Computed values

cesium copper carbide CsCuC2 (P4/mmm, #123), in the RbCuC2 lattice
functional: MGGAC
theoretical minimum direct energy gap: 1.786 eV